* fluorinated monoclinic HfO2(-111), with 18.3 F per nm², C atom (bonded to 3 H and C; one of 6 alike) of intact adsorbed SiH2(NHtBu)2, coverage 0.76 per nm²: r2SCAN on r2SCAN+rVV10 geometries (remark: the surface is metastable, as it has a lower form; a bond of the surface opens) net Bader charge of the carbon atom in the ground state -0.02 e, final-state Bader charge of C, including the core-hole charge -1.11 e, gain in QTAIM electron population of the adsorbate due to the core hole (exaggerates the charge transfer) 0.07, difference between the highest and lowest initial-state C 1s shifts of like atoms 0.27 eV